Computed values

According to RPBE ΔSCF on r2SCAN+rVV10 geometries, an O atom (bonded to C, and to Ti of the surface; one of 2 alike) of intact adsorbed RuCpEt(CO)2 on pristine TiN (100) facet (coverage 0.86 per nm²) (remark: not checked against measurements) has a core-level O 1s binding-energy shift (relative to O bonded to C in gaseous RuCpEt(CO)2, after adding the adsorbate-free surface's work function) of -3.96 eV.

At the HSE06 ΔSCF level, an O atom (bonded to 2 Zn at 1.95 to 1.97 Å and 1 Hf at 2.06 Å; 3.1 Å from the defect's centre; 0.5 Å into the amorphous InGaZn4O7 from the interface) at an O vacancy (charge 0; 2.7 Å into the amorphous InGaZn4O7 from the interface) in a stack of a-HfO2 on a-InGaZn4O7 (remark: atoms' shifts narrowly missed their lab check; one small model of the interface) shows a core-level O 1s binding-energy shift (relative to the mean line inside the amorphous InGaZn4O7 without the defect) of -0.34 eV.

According to r2SCAN ΔSCF on r2SCAN+rVV10 geometries, an O atom (bonded to C, and to Ti of the surface; accepting an H bond from O) of intact adsorbed acetylacetone (enol) on hydroxyl-covered anatase TiO2(001) with a terminal OH density of 4.7 × 10¹⁴ cm⁻² (coverage 0.78 per nm²) (remark: not checked against measurements; the real surface's full reconstruction is left out) has a core-level O 1s binding-energy shift (relative to O bonded to C in gaseous Hacac) of 0.37 eV, an initial-state part of the O 1s shift (relative to O bonded to C in gaseous Hacac) of 1.77 eV and a final-state (screening) part of the O 1s shift (relative to O bonded to C in gaseous Hacac) of -1.40 eV.

At the r2SCAN ΔSCF on HSE06 geometries level, an O atom (bonded to 1 H at 1.00 Å and 3 Hf at 2.15 to 2.29 Å; bonded to the added H; 3.5 Å into the amorphous HfO2 from the interface) at an O vacancy with added H (charge +3; 2.7 Å into the amorphous HfO2 from the interface) in a stack of amorphous HfO2 on amorphous InGaZnO4 (remark: atoms' shifts narrowly missed their lab check; one small model of the interface; includes a wider rearrangement of the stack; atoms move off their sites; the passivant doesn't stay bonded at the defect) shows a core-level O 1s binding-energy shift (relative to the same atom without the defect) of 1.50 eV.

According to LAK ΔSCF on r2SCAN geometries, an O atom (neighbours Ga at 1.80 Å (which has 4 O), In at 2.08 Å (5 O), In at 2.11 Å (6 O)) in amorphous mixed oxide of indium, gallium and zinc in the atomic proportions 4:1:1 (defect-free, quenched sample 5) (remark: not checked against measurements; a learned potential made the glass) has a core-level O 1s binding-energy shift (relative to its element's mean in the defect-free film) of 0.28 eV.

At the PBEsol ΔSCF on HSE06 geometries level, an added O atom (bonded to 3 Hf at 2.08 to 2.27 Å; 2.7 Å into the amorphous HfO2 from the interface) at interstitial O (charge -2; 2.7 Å into the amorphous HfO2 from the interface) in a stack of amorphous HfO2 on amorphous In3GaZn2O8 (remark: atoms' shifts narrowly missed their lab check; one small model of the interface; includes a wider rearrangement of the stack; atoms move off their sites) shows a core-level O 1s binding-energy shift (relative to the mean line inside the amorphous HfO2 without the defect) of -0.46 eV, an initial-state part of the O 1s shift (relative to the mean line inside the amorphous HfO2 without the defect) of -0.34 eV and a final-state (screening) part of the O 1s shift (relative to the mean line inside the amorphous HfO2 without the defect) of -0.12 eV.

At the r2SCAN ΔSCF level, an O atom (bonded to 2 W at 2.05 to 2.18 Å and 2 Hf at 2.14 to 2.21 Å; 3.9 Å from the defect's centre; 1.6 Å into the orthorhombic Hf0.5Zr0.5O2 from the electrode's outer plane that the polarization points towards) at F on O's site (2.1 Å into the orthorhombic Hf0.5Zr0.5O2 from the electrode's outer plane that the polarization points towards) in a stack of slab of orthorhombic Hf0.5Zr0.5O2 between the (001) faces of two tungsten electrodes (remark: atoms' shifts narrowly missed their lab check; one small model of the interface; the shift's zero is unsure by a few tenths of an eV) shows a core-level O 1s binding-energy shift (relative to the mean line 3 to 5.5 Å from the metal in the orthorhombic Hf0.5Zr0.5O2 without the defect) of 0.04 eV.

At the r2SCAN ΔSCF level, an O atom (bonded to 2 Hf at 1.92 to 2.01 Å with an angle of 130°; 2.6 Å from the defect's centre; 4.2 Å into the amorphous HfO2 from the electrode's outer plane) at F on O's site (2.0 Å into the amorphous HfO2 from the electrode's outer plane) in a stack of amorphous HfO2 film with TiN(001) top and bottom electrodes (remark: atoms' shifts narrowly missed their lab check; one small model of the interface; the stack has a lower, rebuilt form) shows a core-level O 1s binding-energy shift (relative to the same atom without the defect) of 0.19 eV.

At the PBEsol ΔSCF on HSE06 geometries level, an O atom (bonded to 1 O at 1.44 Å, 2 Hf at 2.25 to 2.37 Å and 1 La at 2.47 Å; bonded to the added La; 2.4 Å into the amorphous HfO2 from the interface) at an O vacancy with 2 La in place of 2 Hf beside it (charge +2; 1.5 Å into the amorphous HfO2 from the interface) in a stack of amorphous HfO2 on amorphous In2O3 (remark: atoms' shifts narrowly missed their lab check; one small model of the interface; includes a wider rearrangement of the stack; a final state kept from drawing electrons into an empty level; includes this model's interface dipole) shows a core-level O 1s binding-energy shift (relative to the mean line inside the amorphous In2O3 without the defect) of 2.64 eV, an initial-state part of the O 1s shift (relative to the mean line inside the amorphous In2O3 without the defect) of 2.21 eV and a final-state (screening) part of the O 1s shift (relative to the mean line inside the amorphous In2O3 without the defect) of 0.43 eV.

At the HSE06 ΔSCF on r2SCAN geometries level, an O atom (neighbours In at 2.16 Å (which has 5 O), In at 2.19 Å (5 O), In at 2.24 Å (5 O); 2.52 Å from the defect) at an O vacancy with one H 3.3 Å away (charge -1; as H on metal; the missing O was bonded to 3 In; the metals nearest to the vacant site are In at 1.4 Å, In at 1.9 Å, In at 2.3 Å, In at 3.1 Å and In at 3.8 Å) in amorphous In2O3 (remark: not checked against measurements; a learned potential made the glass; metals trap two of the electrons, and in HSE06 such forms are almost never as stable as charge +1; without the cell's charged background, about 0.2 eV higher per unit of positive charge) shows a core-level O 1s binding-energy shift (relative to its element's mean in the defect-free film) of -1.25 eV.

At the LAK ΔSCF on r2SCAN geometries level, an O atom (neighbours Ga at 1.88 Å (which has 5 O), Zn at 1.94 Å (5 O), Zn at 2.03 Å (4 O), In at 2.31 Å (6 O); 2.54 Å from the defect) at interstitial H (charge -1; as H on metal; nearest metals Zn at 1.7 Å, Zn at 1.9 Å, In at 2.3 Å, Ga at 2.4 Å and Zn at 3.1 Å) in amorphous mixed oxide of indium, gallium and zinc in the atomic proportions 5:1:3 (remark: not checked against measurements; a learned potential made the glass; usually not the lowest form at this charge; without the cell's charged background, about 0.2 eV higher per unit of positive charge) shows a core-level O 1s binding-energy shift (relative to its element's mean in the defect-free film) of -0.32 eV.

According to PBEsol ΔSCF on r2SCAN geometries, an O atom (bonded to 3 Hf at 2.03 to 2.16 Å; 0.5 Å from the defect's centre; 3.7 Å into the monoclinic HfO2(010) from the electrode's outer plane) at an O vacancy (4.1 Å into the monoclinic HfO2(010) from the electrode's outer plane) in a stack of Pt(111)/m-HfO2(010)/Pt(111) MIM stack (remark: atoms' shifts narrowly missed their lab check; one small model of the interface; atoms move off their sites; the defect has rebonded away from its first site) has a core-level O 1s binding-energy shift (relative to the same atom without the defect) of 0.68 eV, an initial-state part of the O 1s shift (relative to the same atom without the defect) of -0.01 eV and a final-state (screening) part of the O 1s shift (relative to the same atom without the defect) of 0.69 eV.

At the r2SCAN ΔSCF on HSE06 geometries level, an O atom (bonded to 1 H at 0.96 Å, 1 Zn at 1.92 Å and 1 In at 2.19 Å; bonded to the added H; 5.9 Å into the amorphous InGaZn4O7 from the interface) at Sn on Zn's site with added H (charge +1; 6.2 Å into the amorphous InGaZn4O7 from the interface) in a stack of a-Al2O3 on a-InGaZn4O7 (remark: atoms' shifts narrowly missed their lab check; one small model of the interface; includes a wider rearrangement of the stack) shows a core-level O 1s binding-energy shift (relative to the mean line inside the amorphous InGaZn4O7 without the defect) of 1.79 eV.

According to PBEsol ΔSCF on HSE06 geometries, an O atom (bonded to 1 H at 0.99 Å, 1 Ga at 1.91 Å and 1 Zn at 1.98 Å; bonded to the added H; 1.5 Å into the amorphous InGaZnO4 from the interface) at Fe on Ga's site with added H (charge +1; spin moment 5 μB; 1.6 Å into the amorphous InGaZnO4 from the interface) in a stack of a-Al2O3 on a-InGaZnO4 (remark: atoms' shifts narrowly missed their lab check; one small model of the interface; the mean of any spin-split line) has a core-level O 1s binding-energy shift (relative to the mean line inside the amorphous InGaZnO4 without the defect) of 1.66 eV.

At the LAK ΔSCF on r2SCAN geometries level, an O atom (neighbours Zn at 1.89 Å (which has 4 O), In at 2.06 Å (4 O), In at 2.30 Å (6 O), Zn at 2.43 Å (5 O)) in non-crystalline In-Zn oxide of metal composition In:Zn = 1:3 (defect-free, quenched sample 7) (remark: not checked against measurements; a learned potential made the glass) shows a core-level O 1s binding-energy shift (relative to its element's mean in the defect-free film) of -0.09 eV.

According to HSE06 ΔSCF on r2SCAN geometries, an O atom (neighbours Ga at 1.84 Å (which has 4 O), Ga at 1.89 Å (5 O), Ga at 1.95 Å (4 O); 3.61 Å from the defect) at an O vacancy with one H 3.6 Å away (charge -1; as H on metal; the missing O was bonded to 1 In and 2 Ga; the metals nearest to the vacant site are In at 1.5 Å, Ga at 1.7 Å, In at 2.5 Å, Ga at 3.0 Å and Ga at 3.3 Å) in non-crystalline In-Ga oxide of metal composition In:Ga = 1:2 (remark: not checked against measurements; a learned potential made the glass; metals trap two of the electrons, and in HSE06 such forms are almost never as stable as charge +1; without the cell's charged background, about 0.2 eV higher per unit of positive charge) has a core-level O 1s binding-energy shift (relative to its element's mean in the defect-free film) of -0.17 eV.

According to PBEsol ΔSCF on HSE06 geometries, an O atom (bonded to 2 Si at 1.64 to 1.65 Å with an angle of 163°; 3.8 Å from the defect's centre; 2.4 Å into the amorphous SiO2 from the other interface) at interstitial H (charge +1; 5.4 Å into the amorphous SiO2 from the interface) in a stack of (001)Si/SiO2 structure (model no. 2) (remark: atoms' shifts narrowly missed their lab check; one small model of the interface) has a core-level O 1s binding-energy shift (relative to the mean line inside the amorphous SiO2 without the defect) of 0.70 eV, an initial-state part of the O 1s shift (relative to the mean line inside the amorphous SiO2 without the defect) of 1.05 eV and a final-state (screening) part of the O 1s shift (relative to the mean line inside the amorphous SiO2 without the defect) of -0.35 eV.

At the LAK ΔSCF on r2SCAN geometries level, an O atom (neighbours Zn at 1.94 Å (which has 4 O), Zn at 2.03 Å (5 O), In at 2.11 Å (5 O), Zn at 2.11 Å (3 O); 2.76 Å from the defect) at interstitial H (charge -1; as H on metal; nearest metals Zn at 1.6 Å, Zn at 1.9 Å, In at 2.2 Å, Zn at 3.0 Å and In at 3.4 Å) in amorphous In-Zn oxide (In:Zn = 1:2) (remark: not checked against measurements; a learned potential made the glass; usually not the lowest form at this charge; without the cell's charged background, about 0.2 eV higher per unit of positive charge) shows a core-level O 1s binding-energy shift (relative to its element's mean in the defect-free film) of 0.11 eV.

According to HSE06 ΔSCF, an O atom (bonded to 1 Zn at 1.92 Å and 2 In at 2.03 to 2.12 Å; 2.9 Å from the defect's centre; 5.9 Å into the amorphous In3GaZn2O8 from the interface) at an O vacancy with added N (charge +1; 7.0 Å into the amorphous In3GaZn2O8 from the interface) in a stack of amorphous Al2O3 on amorphous In3GaZn2O8 (remark: atoms' shifts narrowly missed their lab check; one small model of the interface; includes a wider rearrangement of the stack) has a core-level O 1s binding-energy shift (relative to the mean line inside the amorphous In3GaZn2O8 without the defect) of -0.19 eV.

According to LAK ΔSCF on r2SCAN geometries, an O atom (of a hydroxyl; neighbours Zn at 2.03 Å (which has 5 O), Zn at 2.20 Å (4 O), In at 2.28 Å (5 O); H at 0.968 Å; 0.97 Å from the defect) at interstitial H (charge +1; as a hydroxyl; nearest metals Zn at 2.5 Å, Zn at 2.6 Å, In at 2.8 Å, In at 2.8 Å and In at 3.2 Å) in amorphous mixed oxide of indium, gallium and zinc in the atomic proportions 2:1:2 (remark: a learned potential made the glass; includes a lasting rearrangement of the glass; without the cell's charged background, about 0.2 eV higher per unit of positive charge) has a core-level O 1s binding-energy shift (relative to its element's mean in the defect-free film) of 1.43 eV.

According to r2SCAN ΔSCF on HSE06 geometries, an O atom (bonded to 1 Si at 1.59 Å and 1 Ga at 1.79 Å with an angle of 121°; 3.0 Å from the defect's centre; 1.3 Å into the amorphous SiO2 from the interface at the N face (000-1) of GaN) at an N dangling bond (backed by three Ga) with O in place of the N (charge 0; 1.0 Å into the GaN from the interface at the N face (000-1) of GaN) in a stack of SiO2/GaN system (polar GaN orientations) (remark: atoms' shifts narrowly missed their lab check; one small model of the interface) has a core-level O 1s binding-energy shift (relative to the same atom without the defect) of -0.11 eV.

At the HSE06 ΔSCF on r2SCAN geometries level, an O atom (of a hydroxyl; neighbours Zn at 1.96 Å (which has 3 O), Zn at 2.13 Å (4 O), Zn at 2.25 Å (4 O); H at 0.984 Å; 0.98 Å from the defect) at an O vacancy holding two H (charge +2; as one H on metal and a hydroxyl; the missing O was bonded to 1 Ga and 2 Zn; nearest metals Ga at 1.7 Å, Zn at 2.1 Å, Zn at 2.1 Å, Zn at 2.9 Å and Zn at 3.8 Å) in non-crystalline Ga-Zn oxide of metal composition Ga:Zn = 1:1 (remark: a learned potential made the glass; without the cell's charged background, about 0.2 eV higher per unit of positive charge) shows a core-level O 1s binding-energy shift (relative to its element's mean in the defect-free film) of 1.71 eV.

At the r2SCAN ΔSCF on HSE06 geometries level, an O atom (bonded to 2 Si at 1.60 to 1.61 Å with an angle of 148°; 4.8 Å from the defect's centre; 2.5 Å into the amorphous SiO2 from the interface) at an O vacancy (charge 0; 5.4 Å into the amorphous SiO2 from the interface) in a stack of SiO2 on (1-100) 4H-SiC (remark: atoms' shifts narrowly missed their lab check; one small model of the interface) shows a core-level O 1s binding-energy shift (relative to the mean line inside the amorphous SiO2 without the defect) of -0.38 eV.

At the HSE06 ΔSCF on r2SCAN geometries level, an O atom (neighbours Zn at 1.98 Å (which has 4 O), In at 2.15 Å (5 O), In at 2.21 Å (6 O), In at 2.22 Å (5 O)) in non-crystalline In-Zn oxide of metal composition In:Zn = 2:1 (defect-free, quenched sample 8) (remark: not checked against measurements; a learned potential made the glass) shows a core-level O 1s binding-energy shift (relative to its element's mean in the defect-free film) of 0.01 eV.

According to HSE06 ΔSCF, an O atom (bonded to 1 O at 1.46 Å, 1 Zn at 2.13 Å, 1 Ga at 2.25 Å and 1 In at 2.35 Å; bonded to the added O; 3.3 Å into the amorphous InGaZnO4 from the interface) at interstitial O (charge 0; 3.2 Å into the amorphous InGaZnO4 from the interface) in a stack of a-SiO2 on a-InGaZnO4 (remark: atoms' shifts narrowly missed their lab check; one small model of the interface; includes a wider rearrangement of the stack) has a core-level O 1s binding-energy shift (relative to the mean line inside the amorphous InGaZnO4 without the defect) of 1.61 eV.

At the r2SCAN ΔSCF level, an O atom (neighbours Ga at 1.83 Å (which has 4 O), Ga at 1.88 Å (4 O), Zn at 2.06 Å (4 O); 2.06 Å from the defect) at an O vacancy (charge +2; the missing O was bonded to 3 Ga; nearest metals Ga at 2.1 Å, Ga at 2.1 Å, Ga at 2.6 Å, Ga at 2.8 Å and Zn at 2.9 Å) in amorphous Ga-Zn oxide (Ga:Zn = 2:1) (remark: not checked against measurements; a learned potential made the glass; without the cell's charged background, about 0.2 eV higher per unit of positive charge) shows a core-level O 1s binding-energy shift (relative to its element's mean in the defect-free film) of 0.38 eV.

According to r2SCAN ΔSCF on r2SCAN+rVV10 geometries, an O atom (in ClO2W; bonded to W, and to Cu of the surface; one of 2 alike) of reacted WO2Cl2 (split into ClO2W (on Cu) and Cl (on Cu)) on clean Cu(111) (coverage 1.14 per nm²) (remark: not checked against measurements; other products may be lower) has a core-level O 1s binding-energy shift (relative to O bonded to W in gaseous WO2Cl2, after adding the adsorbate-free surface's work function) of -3.07 eV, an initial-state part of the O 1s shift (relative to O bonded to W in gaseous WO2Cl2, after adding the adsorbate-free surface's work function) of -0.04 eV and a final-state (screening) part of the O 1s shift (relative to O bonded to W in gaseous WO2Cl2, after adding the adsorbate-free surface's work function) of -3.03 eV.

According to r2SCAN ΔSCF, an O–Zr defect pair (O_i–Zr_La) in hexagonal La2O3 (P-3m1) (charge -1, atom: O with 1 Zr at 1.94 Å, 1 O at 2.42 Å and 3 La at 2.53 Å, part of the defect) (remark: such values missed their lab check) has a core-level O 1s binding-energy shift (relative to the mean over O's sites in the perfect crystal) of -0.42 eV, an initial-state part of the O 1s shift (relative to the mean over O's sites in the perfect crystal) of -0.61 eV and a final-state (screening) part of the O 1s shift (relative to the mean over O's sites in the perfect crystal) of 0.19 eV.

At the HSE06 ΔSCF on r2SCAN geometries level, an O atom (neighbours Ga at 1.85 Å (which has 4 O), Ga at 1.94 Å (4 O), In at 2.14 Å (5 O)) in amorphous mixed oxide of indium, gallium and zinc in the atomic proportions 1:4:1 (defect-free, quenched sample 6) (remark: not checked against measurements; a learned potential made the glass) shows a core-level O 1s binding-energy shift (relative to its element's mean in the defect-free film) of 0.79 eV.

According to PBEsol ΔSCF on r2SCAN+rVV10 geometries, an O atom (bonded to C and Hf; O-C 1.41 Å, O-Hf 1.99 Å; one of 2 alike) of intact adsorbed Hf(OiPr)4 on amorphous Al2O3 bearing 7.2 OH groups per square nanometer (coverage 0.45 per nm²) (remark: not checked against measurements; one small patch, and a learned potential made the glass; the surface is metastable, as it has a lower form) has a core-level O 1s binding-energy shift (relative to O bonded to C and Hf in gaseous Hf(OiPr)4) of -1.13 eV.

According to LAK ΔSCF on r2SCAN geometries, an O atom (neighbours Ga at 1.85 Å (which has 4 O), Zn at 1.93 Å (4 O), Zn at 1.98 Å (4 O); 2.48 Å from the defect) at an O vacancy holding one H (charge -1; as H on metal; the missing O was bonded to 2 In and 1 Ga; nearest metals In at 1.9 Å, Ga at 1.9 Å, In at 2.4 Å, Zn at 2.6 Å and Zn at 3.3 Å) in amorphous mixed oxide of indium, gallium and zinc in the atomic proportions 2:1:3 (remark: not checked against measurements; a learned potential made the glass; it may ionize in a larger cell; metals trap two of the electrons, and in HSE06 such forms are almost never as stable as charge +1; without the cell's charged background, about 0.2 eV higher per unit of positive charge) has a core-level O 1s binding-energy shift (relative to its element's mean in the defect-free film) of -0.09 eV.

According to HSE06 ΔSCF on HSE06+D3(BJ) geometries, an O atom (bonded to 3 Hf at 1.97 to 2.23 Å; 3.8 Å from the defect's centre; 4.2 Å into the amorphous HfO2 from the interface) at an O vacancy with added F (charge +1; 1.0 Å into the amorphous HfO2 from the interface) in a stack of a-HfO2 on monolayer MoS2 (remark: atoms' shifts narrowly missed their lab check; one small model of the interface) has a core-level O 1s binding-energy shift (relative to the mean line inside the amorphous HfO2 without the defect) of 0.38 eV.